First-principles data

1. Ti$_3$SbO$_2$ (#164), at 9 GPa: SOGGA11 density of states within about 0.2 eV of the Fermi level 0.859 states/eV per atom